Formula; Case; Method; Remark; Result
2H-stacked MoTe2 (P63/mmc) in which antimony substitutes for 2.08% of the tellurium atoms (impurity density 5.4×10²⁰ cm⁻³); bulk layered crystal, periodic array of neutral dopants, at the undoped r2SCAN+rVV10 lattice, no spin-orbit coupling; r2SCAN on r2SCAN+rVV10 geometries; "not checked against measurements; the sampled k-points may miss some valleys"; distance of E_F below the VB edge (undoped host, equal number of holes, jellium countercharge) 0.138 eV
AlP (space group F-43m) doped with Be to 1.5×10²¹ cm⁻³ (6.25% substitution of Al); periodic array of neutral dopants, at the undoped r2SCAN lattice, no spin-orbit coupling; HSE06 on r2SCAN geometries; not checked against measurements; "hole Fermi energy measured down from the top of the valence band 0.214 eV; E_C − E_F 2.458 eV"
2H-stacked WSe2 (P63/mmc) in which phosphorus substitutes for 1% of the selenium atoms (impurity density 3.2×10²⁰ cm⁻³); bulk layered crystal, periodic array of neutral dopants, at the undoped r2SCAN+rVV10 lattice, no spin-orbit coupling; r2SCAN on r2SCAN+rVV10 geometries; "not checked against measurements; the sampled k-points may miss some valleys"; distance of E_F below the VB edge (undoped host, equal number of holes, jellium countercharge) 0.199 eV
Si3Ge (P-4m2) with a substitutional Tl concentration of 3.8×10²⁰/cm³ (3.12% of Ge lattice sites); ordered alloy, periodic array of neutral dopants, at the undoped r2SCAN lattice, no spin-orbit coupling; LAK on r2SCAN geometries; not checked against measurements; distance of E_F below the VB edge (undoped host, equal number of holes, jellium countercharge) 0.182 eV
2H-WS2 (P63/mmc) with V on 3.12% of the W sites (5.7×10²⁰ cm⁻³); bulk layered crystal, periodic array of neutral dopants, at the undoped r2SCAN+rVV10 lattice, no spin-orbit coupling; HSE06 on r2SCAN+rVV10 geometries; not checked against measurements; "hole Fermi energy measured down from the top of the valence band 0.352 eV; E_C − E_F 1.834 eV"
ZnTe (space group F-43m) doped with P to 1.1×10²¹ cm⁻³ (6.25% substitution of Te); periodic array of neutral dopants, at the undoped r2SCAN+rVV10 lattice, no spin-orbit coupling; HSE06 on r2SCAN geometries; not checked against measurements; "hole Fermi energy measured down from the top of the valence band 0.250 eV; E_C − E_F 2.444 eV"
InAlP2 (P-4m2) at a substitutional Mg doping level of 1.4×10²¹/cm³ (12.5% of Al positions); ordered alloy, periodic array of neutral dopants, at the undoped r2SCAN lattice, no spin-orbit coupling; HSE06 on r2SCAN geometries; not checked against measurements; "depth of E_F below the valence-band edge for rigid undoped-host bands with the same hole count 0.306 eV; density of states at the Fermi energy for a rigid-band model of the pristine host with equal hole density 9e+21 per eV per cm³"
F-43m ZnTe host with phosphorus incorporated at 3.12% of the tellurium lattice positions (5.6×10²⁰ cm⁻³); periodic array of neutral dopants, at the undoped r2SCAN+rVV10 lattice, no spin-orbit coupling; DFT-r2SCAN; not checked against measurements; "depth of E_F below the valence-band edge for rigid undoped-host bands with the same hole count 0.160 eV; density of states at the Fermi energy for a rigid-band model of the pristine host with equal hole density 5.3e+21 per eV per cm³"
2H-stacked MoTe2 (P63/mmc) in which tantalum substitutes for 2% of the molybdenum atoms (impurity density 2.6×10²⁰ cm⁻³); bulk layered crystal, periodic array of neutral dopants, at the undoped r2SCAN+rVV10 lattice, no spin-orbit coupling; r2SCAN on r2SCAN+rVV10 geometries; not checked against measurements; "depth of E_F below the valence-band edge for rigid undoped-host bands with the same hole count 0.097 eV; density of states at the Fermi energy for a rigid-band model of the pristine host with equal hole density 5.3e+21 per eV per cm³"
2H-stacked MoS2 (P63/mmc) in which nitrogen substitutes for 1.56% of the sulfur atoms (impurity density 5.8×10²⁰ cm⁻³); bulk layered crystal, periodic array of neutral dopants, at the undoped r2SCAN+rVV10 lattice, no spin-orbit coupling; LAK on r2SCAN+rVV10 geometries; not checked against measurements; "hole Fermi energy measured down from the top of the valence band 0.236 eV; E_C − E_F 1.227 eV"